Task: estimate the an independent-particle absorption spectrum (r2SCAN, shifted to HSE06's gap) result for CdKRbSn (space group #59) (gap: HSE06, wavelength: 589, thickness: 30).
Answer: theoretical height of the onset of absorption above the band gap 0.31 eV, refractive index at 589 nm 4.05 and birefringence at 589 nm 2.406